Calculated properties

LAK ΔSCF on r2SCAN geometries run on amorphous 1:1:4 indium-gallium-zinc oxide, Zn atom (neighbours O at 1.91, 2.02 and 2.03 Å; H at 1.67 Å; nearest metal Zn at 2.86 Å; 1.67 Å from the defect) at an O vacancy holding two H (charge 0; as two H on metals; the missing O was bonded to 1 Ga and 2 Zn; nearest metals Zn at 1.8 Å, Zn at 1.9 Å, Ga at 2.4 Å, Zn at 3.3 Å and Ga at 3.3 Å) (remark: not checked against measurements; a learned potential made the glass) finished: core-level Zn 2p binding-energy shift (relative to its element's mean in the defect-free film) = 0.46 eV
scalar-relativistic PBE0 run on two-atom system of uncharged Mg and Ga in free space, lowest state found, E(AB) − E(A) − E(B) (remark: not checked against measurements) finished: interaction energy (0.5 Å apart) = 740.3 eV, interaction energy (0.6 Å apart) = 433.9 eV, interaction energy (0.7 Å apart) = 263.8 eV, interaction energy (0.8 Å apart) = 157.2 eV, interaction energy (0.9 Å apart) = 95.61 eV, interaction energy (1 Å apart) = 60.42 eV
r2SCAN with HSE06 band edges run on O6Pb2TiZr [No. 160], Sn substituting for Pb, Wyckoff 3a site with 9 O neighbours, mean distance 2.77 Å, chemical potentials set to the elemental phases (remark: not checked against measurements) finished: formation energy with Fermi level in mid gap = 0.32 eV, most stable charge with Fermi level in mid gap = 0.00 e
r2SCAN on HSE06 geometries run on wurtzite OZn [No. 186], N substituting for O paired with N substituting for O, charge -1, spin 1/2, about Cs symmetry, nucleus: Zn with 1 N at 1.96 Å and 3 O at 1.98 to 2.00 Å, 1.96 Å from the atom with the most spin (remark: the isotropic part lacks core polarization) finished: isotropic ⁶⁷Zn hyperfine coupling a = 13.1 MHz, axial ⁶⁷Zn hyperfine coupling b (A∥ = a + 2b) = 5.08 MHz
harmonic transition-state theory on r2SCAN+rVV10//rev-vdW-DF2 run on the reaction CCN* → CN* + C* on Ru(0001) (remark: the same calculation in rev-vdW-DF2 missed its lab check on barriers) finished: log10 of the forward rate constant in s⁻¹ (200 °C) = 5.2, log10 of the forward rate constant in s⁻¹ (300 °C) = 6.5, log10 of the forward rate constant in s⁻¹ (400 °C) = 7.4, log10 of the backward rate constant in s⁻¹ (300 °C, per site at unit coverages) = -1.7
RPBE run on interstitial N at the (103)[010] symmetric tilt grain boundary in C11b WSi2, one solute atom per 1.00 nm² (remark: not checked against measurements) finished: Rice-Wang change in the work of separation per solute atom (negative if embrittling) (solute at its most stable site on either fracture surface) = -2.83 eV
rev-vdW-DF2 run on surface-hydroxylated alpha-Al2O3(0001) with bridged OH groups at an areal density of 15.3 nm⁻², ordered monolayer of the aminosilane C6H17NSi (O-H* + R-SiMe2(NMe2) → O-SiMe2R* + HNMe2, R = ethyl), Γ = 3.41 molecules nm⁻², 2/cell finished: mean number of bonds to the surface = 1 per molecule, mean bond length from the molecule's Si to the surface's O = 1.67 Å
ωB97M-V//ωB97X-D3(BJ) run on MoO2Cl2(AsH3)⁺ → Cl⁺ + MoO2Cl(AsH3) in the gas phase (remark: not checked against measurements) finished: dissociation energy at 0 K = 7.19 eV
HISS run on regular Si–Si linkage near the (001) Si/SiO2 interface (model #3), 1.6 Å into the Si from interface 1, total charge 0, reaction: Si-Si + H2 → Si-H + H-Si (remark: one path at one site in one model; the reactants have a lower arrangement; not checked against measurements) finished: energy of the initial state relative to the neutral site alone and H2 in the gas = 0.81 eV
harmonic transition-state theory on RPBE//rev-vdW-DF2 run on reaction Mo((CH3)3CN)2(N(CH3)2)2* → Mo((CH3)3CN)(N(CH3)2)2* + (CH3)3CN* on Si-terminated Mo3Si(110) (remark: the barrier may be far too high, as the path may not begin at the reactant's lowest pose) finished: log10 of the backward rate constant in s⁻¹ (300 °C, per site at unit coverages) = -12.0, log10 of the reaction probability per collision from the gas (300 °C) = -28.9
r2SCAN meta-GGA run on O vacancy in a stack of amorphous Al2O3 sandwiched between TaN(001) electrodes, in a-Al2O3, 3.9 Å from the outermost atomic plane of the electrode at interface 1, coordinated by 4 Al, 8.0×10¹³ cm⁻² (remark: one site in one model; includes another atom's leaving its site; includes a wider rearrangement of the stack; not checked against measurements) finished: formation energy at the electrode's Fermi level (against O2 molecules) = 6.26 eV, energy to move this site's O to the nearer interface (negative if favourable) = 0.92 eV
LAK with a full core hole on r2SCAN geometries run on amorphous 4:1:1 indium-gallium-zinc oxide, O atom (neighbours In at 2.06 Å (which has 5 O), In at 2.07 Å (6 O), In at 2.12 Å (5 O), Zn at 2.48 Å (5 O)), defect-free quenched configuration #4, spectral broadening 1 eV, measured ZnO peak used as the energy calibration standard (remark: not checked against measurements; a learned potential made the glass) finished: peak cross-section of the O K-edge absorption (1st of 3 peaks) = 0.96 Mb, peak cross-section of the O K-edge absorption (2nd of 3 peaks) = 0.76 Mb, peak cross-section of the O K-edge absorption (3rd of 3 peaks) = 0.62 Mb
ωB97M-V/SMD//B3LYP-D4 with no outer waters run on [Zn(C6H4NO2)(H2O)4]+ (solvent: water), octahedral, singlet, ligand bound by 1 carboxyl O and 1 ring N; ligand, in any protonation state: picolinate finished: intrinsic atomic orbital charge on Zn = 1.56 e, intrinsic atomic orbital charge on the picolinate ligand = -0.82 e, mean intrinsic atomic orbital charge per water ligand = 0.06 e, intrinsic atomic orbital charge on the most positive H = 0.435 e
CCSD(T)//ωB97X-D3(BJ) run on gaseous AsN, name: arsenic mononitride (remark: spin-contaminated) finished: vertical ionization energy = 11.28 eV
r2SCAN+rVV10 on r2SCAN geometries run on single interstitial Mg atom in a-LaAlO3, charge state 0, averaged over the lowest-energy site in each cell (remark: not checked against measurements; a learned potential made the glass; charge or spin leaves the guest in some cells) finished: solution energy (against bulk Mg) = 0.55 eV, solution energy (against a free Mg atom) = -1.26 eV
r2SCAN-D4//ωB97X-D3(BJ) run on the gas-phase dissociative electron attachment e⁻ + WCl5(OMe2) → WCl4(OMe2)⁻ + Cl (remark: not checked against measurements) finished: thermochemical threshold energy at 0 K = 1.22 eV
r2SCAN+rVV10 run on rutile-based superlattice of TiO2 and HfO2 layered parallel to the (101) plane, m = 2 and n = 1 cation layers, stress σ = 0, SG P21/c, parent rutile basis (remark: this method missed its lab check; the rutile cell can't hold a distortion that may lower it; undoped rutile TiO2 comes out much too soft) finished: soft-mode frequency along a = 67 cm-1, soft-mode frequency along b = 58 cm-1, soft-mode frequency along c = 67 cm-1, soft-mode share of the ionic permittivity along a = 0.35, soft-mode share of the ionic permittivity along b = 0.58, soft-mode share of the ionic permittivity along c = 0.49
RPBE//r2SCAN+rVV10 run on O-covered TiN(111) (1 ML O in the sites the next N layer would occupy), 1/3 of the O carrying H, reaction O-H* + AlMe3 → O-AlMe2* + CH4 (AlMe3 = trimethylaluminium), 0.93 nm² periodic slab model (remark: r2SCAN+rVV10 missed its lab check on barriers) finished: activation barrier (from the adsorbed state) = 0.23 eV, transition-state energy (relative to the separated reactants) = -0.15 eV
harmonic transition-state theory on rev-vdW-DF2 run on AlH(CH2CHCH2)(a) → Al(CH2CHCH2)(a) + H(a) on IrAl(110)-Al/Ir (remark: this method missed its lab check on barriers) finished: log10 of the forward rate constant in s⁻¹ (200 °C) = 11.7, log10 of the forward rate constant in s⁻¹ (300 °C) = 11.9, log10 of the forward rate constant in s⁻¹ (400 °C) = 12.1, log10 of the backward rate constant in s⁻¹ (300 °C, per site at unit coverages) = 10.0
HSE06 on r2SCAN geometries run on amorphous 10:1:1 indium-gallium-zinc oxide, In atom (neighbours O at 2.10, 2.14, 2.14 and 2.21 Å; H at 1.80 Å; nearest metal In at 3.32 Å; 1.8 Å from the defect) at an O vacancy holding one H (charge -1; as H on metal; the missing O was bonded to 4 In; nearest metals In at 1.7 Å, In at 1.9 Å, In at 2.2 Å, In at 3.1 Å and In at 3.7 Å) (remark: such values missed their lab check, which had only other elements; a learned potential made the glass; it may ionize in a larger cell; metals trap two of the electrons, and in HSE06 such forms are almost never as stable as charge +1) finished: quadrupole coupling C_Q of ¹¹⁵In = -161 MHz, field-gradient asymmetry η = 0.76
scalar-relativistic MP2 run on an isolated pair of neutral He and Na atoms, lowest electronic state found, classical scattering by the repulsive part of the potential, by centre-of-mass energy (remark: not checked against measurements) finished: momentum-transfer cross section (at 100 eV) = 0.978 Å², momentum-transfer cross section (at 300 eV) = 0.356 Å², momentum-transfer cross section (at 1000 eV) = 0.111 Å², momentum-transfer cross section (at 3000 eV) = 0.0312 Å²
r2SCAN meta-GGA run on interstitial H in amorphous Ga-Zn oxide (Ga:Zn = 5:1) (remark: a learned potential made the glass; not checked against measurements; the RPA puts such levels lower in energy) finished: standard deviation over samples of the transition level (+1/-1, between each charge's most stable site, counting only the hydride at -1) = 0.12 eV, standard deviation over samples of the transition level (+1/-1, between each charge's most stable site) = 0.15 eV
r2SCAN meta-GGA run on V_O–2F complex near the a-SiO2/a-InGaZnO4 interface in model 2, a-InGaZnO4 side of interface 2, d = 0.5 Å (remark: one site in one model; shallow levels aren't counted) finished: stable charge across the gap of amorphous InGaZnO4 = 0.00 e
optB88-vdW//rev-vdW-DF2 run on the reaction Si(CH3)2(CHCH2)* → Si(CH3)2* + CH2CH* on Cu(111) (remark: the same calculation in rev-vdW-DF2 missed its lab check) finished: activation barrier from the adsorbed reactant = 0.98 eV
LC-ωPBE-D3(BJ)/SMD//B3LYP-D4 with no outer waters run on aqueous conversion of [Cu(H2NSO3)(H2O)3] (roughly tetrahedral, singlet, ligand bound by 1 amide N) to [Cu(H2NSO3)(H2O)2] (T-shaped, singlet, ligand bound by 1 amide N), balanced by liquid water; ligand, in any protonation state: sulfamate (remark: not checked against measurements) finished: standard Gibbs energy change at 25 °C = -8.0 kJ/mol
LAK on r2SCAN geometries run on F-43m InP containing 7.3×10²⁰ cm⁻³ of Si_P defects (3.7% of P sites), neutral dopant repeated periodically, cell clamped at the dopant-free r2SCAN+rVV10 lattice, SO coupling ignored (remark: not checked against measurements) finished: number of free holes per dopant = 1
RPBE on r2SCAN geometries run on Rh_W in a-W36Si14N50, arithmetic mean over sites (remark: not checked against measurements; a learned potential made the glass; some hops differ from the host atom's; only 2 sites gave a value; sites were chosen for an easy hop of the host's atom) finished: binding energy to a neighbouring W vacancy (positive if they attract) = 0.14 eV
r2SCAN+rVV10 run on ferroelectric Pca2_1 Hf0.5Zr0.5O2(001) film sandwiched between Mo(110) electrodes under short-circuit conditions, thickness 8 cation layers, ordered alloy, bcc-Mo strained to the film's in-plane lattice, single domain, abrupt interfaces, cubic fluorite as the polarization reference, top interface enriched by 1/2 O per outermost cation, polarization pointing up (remark: the same calculation in HSE06 missed its lab check) finished: electron barrier (interface that the polarization points away from) = 1.59 eV, electron barrier (interface that the polarization points toward) = 1.50 eV, hole barrier (interface that the polarization points away from) = 3.01 eV, hole barrier (interface that the polarization points toward) = 3.11 eV
r2SCAN-D4/SMD//B3LYP-D4 run on the aqueous cleavage of the Si-O bond of SiF3-OSi(OH)3 (a cluster model of SiO2) by water (helped by NH3), 3 further explicit waters, etchant at 1 mol/L, associative path (remark: this method missed its lab check) finished: Gibbs energy of the reactant complex relative to the separated reactants (25 °C) = -9.3 kJ/mol, Gibbs energy of the first transition state relative to the separated reactants (Si-O forms, 25 °C) = 2.8 kJ/mol, Gibbs energy of the first intermediate relative to the separated reactants (adduct, 25 °C) = -2.9 kJ/mol, Gibbs energy of the second transition state relative to the separated reactants (2 H transfers, 25 °C) = -7.2 kJ/mol, Gibbs energy of the second intermediate relative to the separated reactants (adduct, 25 °C) = -54.2 kJ/mol, Gibbs energy of the third transition state relative to the separated reactants (Si-O forms, 25 °C) = -19.8 kJ/mol
ωB97M-V//ωB97X-D3(BJ) run on gas-phase dissociation Si(nBu)F2⁺ → SiF2 + nBu⁺ (rearranged) (remark: not checked against measurements) finished: dissociation energy at 0 K = 1.60 eV
rev-vdW-DF2 run on gaseous ReC5O5 in the saturated vapor over solid Re2(CO)10, C2/c phase, molecular solid, 2 formula units in each primitive cell (remark: this method missed its lab check on differences between like compounds; melting and decomposition are ignored; this method overstates metal-organics' vapor pressures, on average over tenfold; this functional's sublimation energies depend on the pseudopotentials) finished: mole fraction (at the temperature where the vapor pressure is 1 Torr) = 5.1e-13
PBEsol ΔSCF on r2SCAN+rVV10 geometries run on dimerized Si(100) (2×1) with a monolayer of Cl, one on each dimer atom, C atom (in C6H10; bonded to 2 C, and to Cl of the surface) of reacted 3-hexyne (turned into C6H10Cl (with Cl from the slab, on Si)), surface concentration Γ = 0.85 nm⁻² (remark: other products may be lower) finished: core-level C 1s binding energy (from the vacuum level of the adsorbate-free surface, calibrated to one measured line) = 290.74 eV